First-principles data

* K3Cl2I (space group #164), (11-20) surface plane, slab thickness = 9.2 Å: r2SCAN electron affinity (EA) 1.18 eV
* YZr11 (space group #191), neutral vacant Zr site (Va_Zr) (next to 2 Y and 10 Zr), 36-atom host supercell: OFR2 mean density of states in a window of roughly ±0.4 eV centred on EF 1.315 states/eV per atom